| Compound | Space group | Theory | Result |
|---|---|---|---|
| Sr2AuP | Fm-3m | r2SCAN | lowest q = 0 optical phonon frequency ν_opt (minus sign if imaginary) 75.31 1/cm; average κ_L at 300 K 1.486 W/(m K); average lattice thermal conductivity of the isotopically pure crystal at 300 K 1.488 W/(m K) |
| Ti4MoAl3 | P4/mmm | PBEsol | lowest q = 0 optical phonon frequency ν_opt (minus sign if imaginary) 104.5 1/cm |